With DFT (r2SCAN), we obtain for Ni4MgLa2Ge3 (P-4m2) a L* (CIELAB colour) of 76, a CIELAB a* of -1, a color parameter b* of 7 and a CIELAB chroma of 7.